SrSi(BO3)2 in R-3 by r²SCAN shifted to the HSE06 gap -> static refractive index n(0) 1.69, electronic dielectric constant 2.84, refractive index at a wavelength of 589 nm 1.70, optical anisotropy Δn in the long-wavelength limit 0.053, birefringence Δn at 589 nm 0.055, reciprocal dispersive power 79
CsLiPuBr₅ in C2/c, no. 15 by r²SCAN+rVV10 shifted to the HSE06 gap -> static refractive index n(0) 1.68, electronic dielectric constant 2.83, refractive index at a wavelength of 589 nm 1.71, optical anisotropy Δn in the long-wavelength limit 0.017, birefringence Δn at 589 nm 0.016, reciprocal dispersive power 37